DFT results

1. CCHCHCHCHC* → CCHCHCHCC* + H* on Ir(111) precovered with 3.9 N/nm², 1.03 nm² cell: RPBE//rev-vdW-DF2 (remark: not checked against measurements; the layer rearranges into a higher form than its reference, and a lower one may exist) surface reaction energy ΔE, each adsorbate in its own cell 0.15 eV